Computed values

Formula, Space group, System, Theory, Remark, Result
MgHfYAg, P4mm, -, optB88-vdW, -, DOS within ~0.2 eV of EF 1.062 states/eV per atom; ⟨vF⟩ 2.645 10⁵ m/s
BaLa2O4, "Cmcm, no. 63", "+1.5% uniaxial strain along [100], other dimensions held", vdW-DF2, -, electron effective mass 0.81 mₑ
PbSnSTe, "I-4m2, no. 119", -, PET-OMat-S (machine-learned potential), -, formation enthalpy -0.37 eV atom⁻¹
BiCrCl6, C2, -, rVV10, -, calculated band gap 1.53 eV
Pt2CuAl4, "C2/m, no. 12", -, MS-B86bl, doubtful: it includes the strain energy of another functional's geometry, formation enthalpy -0.66 eV atom⁻¹
ordered HgS0.25Se0.75, "P3m1, no. 156", on the lattice of Cd4SSe3, PBEsol, -, incompressibility 61 GPa
ordered Cd0.25Mg0.5Zn0.25Te, "Pmm2, no. 25", -, PBEsol, -, electron effective mass 0.12 mₑ
RbNa2Ag3P2, "R-3m, no. 166", -, PBEsol, -, hole effective mass (harmonic mean over directions) 0.220 mₑ; shear modulus (VRH average) 16.95 GPa; VRH Young's modulus 43.74 GPa; elastic constant C11 55.18 GPa; elastic constant C12 25.82 GPa
BeMg3S2Te2, "R3m, no. 160", -, PBEsol, -, θD from elastic constants 260.5 K
ordered InP0.2As0.8, "Imm2, no. 44", -, MACE-MPA-0 (machine-learned potential), -, θD from elastic constants 225.0 K
ordered Sc0.25Al0.75N, "Amm2, no. 38", C2 order, r2SCAN, -, median energy of optical excitations 7.821 eV; energy relative to the ordered Amm2 structure 0.067 meV/atom
C10H6As4S4, "Fmmm, no. 69", -, SCAN+rVV10, -, calculated band gap 0.29 eV
WZnAl2, "I-4m2, no. 119", -, LDA, -, average volume per atom 14.0 Å3/atom
rhombohedral Ba2BiSbO6, -, +0.5% biaxial strain in the (0001) plane, PBEsol, -, median energy of optical excitations 6.614 eV; E_strain 0.438 meV/atom; mean in-plane stress σ∥ (positive = tensile) 1.096 GPa
Hf5Fe, "C2/m, no. 12", -, vdW-DF-C09, doubtful: it includes the strain energy of another functional's geometry, formation enthalpy -0.05 eV atom⁻¹
TiNb3Ga4, Pmm2, -, PBEsol, without LO-TO splitting, ω_max(Γ) 304 cm⁻¹
KBrI6, "R-3m, no. 166", -, LDA, doubtful: it relaxed to a cell whose proportions differ from the given one's by over 8%; without LO-TO splitting, ω_max(Γ) 196 cm⁻¹
ordered Cd0.6Zn0.4S0.2Te0.8, "Cm, no. 8", at 3 GPa, PBEsol, -, electron effective mass 0.08 mₑ
RbSc2TlSe4, P-6m2, -, r2SCAN, -, calculated band gap 1.47 eV
MgAu2SiS4, "I-42m, no. 121", -, PBEsol, -, hole effective mass (harmonic mean over directions) 0.285 mₑ
Ru2CuAl6, C2/c, -, r²SCAN+SOC, -, formation enthalpy -0.30 eV atom⁻¹
Zr4PdPtNi2Si4, Pm, -, TPSS, -, calculated lowest direct bandgap 0.737 eV
CdCoF5, Immm, spins alternating (001) planes, HSE06, -, calculated band gap 3.37 eV
reidite (ZrSiO4), "I41/a, no. 88", +0.75% biaxial strain in the (110) plane, PBEsol, -, hole effective mass (harmonic mean over directions) 1.528 mₑ; E_strain 1.238 meV/atom; mean in-plane stress σ∥ (positive = tensile) 3.046 GPa
Al2B6N5P3, "P3m1, no. 156", -2% uniaxial strain along [1-100], r²SCAN0, -, threshold energy for strong absorption (10 per micrometer) 5.038 eV; optical reflectivity at a wavelength of 589 nm 17.87 %; n at 589 nm 2.465; extinction coefficient κ (λ = 589 nm) 0.000; n at 193 nm 3.092; extinction coefficient κ (λ = 193 nm) 0.521
ordered Mg0.5Cd0.5Se, "P4/mmm, no. 123", -, HSE06, -, calculated band gap 0.38 eV
Bi4STe5, Cm, -, r²SCAN+D3(BJ), -, formation enthalpy -0.28 eV atom⁻¹
GeCl4, "C2/c, no. 15", -, HSE06+D3, doubtful, hole effective mass (harmonic mean over directions) 5.428 mₑ
La3SnO2, "I4/mmm, no. 139", -, r2SCAN, -, DOS within ~0.2 eV of EF 0.359 states/eV per atom
BaSn2Te3, "P-3m1, no. 164", +2.4% uniaxial strain along [0001], HSE06, -, unit-cell parameter a 4.607 Å; c 23.60 Å; mass density 5.798 g cm⁻³; ⟨dNN⟩ 3.272 Å; minimum distance from Te to its nearest neighbors 3.226 Å; maximum distance from Te to its first-shell neighbors 3.472 Å
ScAu4Sn, "F-43m, no. 216", -, r2SCAN, -, average volume per atom 19.9 Å3/atom
MoF5, "C2/m, no. 12", -, r²SCAN+D3(BJ), -, largest on-site spin moment 0.847 μ_B